Computed values

We ran DFT-r2SCAN on a neutral S vacancy in Tl2HfS3 (P21/m) and found that its energy of a vacancy of the most electronegative element is 2.86 eV and its change of the net moment by a vacancy is 0.00 μB.